PET-OMat-S (machine-learned potential) predicts that hexagonal ZrWC2 (zirconium tungsten carbide) [No. 187] has a Hill-averaged shear modulus GH of 136.4 GPa, a Hill-averaged Young's modulus of 349.6 GPa, an elastic stiffness constant C11 of 475.5 GPa, an elastic stiffness constant C12 of 160.8 GPa, an elastic stiffness constant C13 of 168.7 GPa and an elastic stiffness constant C33 of 458.2 GPa.